Crystal & Case & Method & Remark & log10 of the rate coefficient in s⁻¹ for crossing the barrier out of the adsorbed state at 400 °C \\
\hline
hydroxylated (101) surface of α-cristobalite SiO2, 4.9 OH nm⁻², all single silanols & reaction O-Fe(iPr-amd)* + NH3 → O-Fe(NH2)* + HiPr-amd (co-reactant's ligand exchange; following O-H* + Fe(iPr-amd)2 → O-Fe(iPr-amd)* + HiPr-amd; the grafted Fe is bonded to one O and one OH of the surface; iPr-amd = N,N'-diisopropylacetamidinato), 1.63 nm² simulation cell & transition-state theory on HSE06-D3(BJ)//r²SCAN+rVV10 & r2SCAN+rVV10 missed its lab check on barriers; the products lie above the transition state & 6.7 \\